Simulation summary

compound  system  theory  remark  O 1s ⟨ΔEb⟩ over the 5 sites with bonds to 2 In, 1 Ga and 1 Zn (zero at the mean O binding energy of the film without defects) [eV]  O 1s ⟨ΔEb⟩ over the 3 sites with bonds to 1 In, 1 Ga and 1 Zn (zero at the mean O binding energy of the film without defects) [eV]  mean core-level binding-energy shift ΔEB of O 1s (5 sites bonded to 1 In and 3 Zn, zero at the O average of the defect-free film) [eV]
a-InGaZnO₄  O atom (of those within 4 Å) whose 1s level changes most at an O vacancy holding one H (charge -1; with two electrons trapped on metals)  LAK ΔSCF on r2SCAN geometries  not checked against measurements; a learned potential made the glass; without the cell's charged background, about 0.2 eV higher per unit of positive charge; some sites may ionize in a larger cell; some sites aren't minima in HSE06; some sites include a lasting rearrangement of the glass; most sites are probably less stable than at charge +1  0.22  -0.54  -0.87